A film, in (110) orientation, of CrMo (around 10 angstroms thick, outermost chromium swapped out for titanium) was studied in HSE, where its theoretical band gap equals 0.00 eV.
A (111) slab of In2Rh [Fm-3m] (thickness t = 3.6 Å) was studied in GGA-PBEsol (remark: doubtful), where its density of states N(E) averaged over approximately EF ± 0.2 eV equals 0.627 states/eV per atom.